Computed values

| crystal | case | functional | remark | valence band maximum below the vacuum level [eV] |
|---|---|---|---|---|
| LiSnBr₃ | V_Sn⁰ defect in a sheet, 20-atom cell | HSE03 | doubtful | 6.71 |